Computed values

Compound, System, Functional, Remark, Transition level above valence band of orthorhombic Hf0.5Zr0.5O2 (+2/0) [eV]
an O vacancy near the interface of orthorhombic Hf0.5Zr0.5O2(100) on amorphous SiO2, "2.1 Å into the amorphous SiO2 from interface 2, at a site bonded to 2 Si", r2SCAN, one site in one model; not converged with the cell's size; the same calculation in HSE06 missed its lab check, 0.67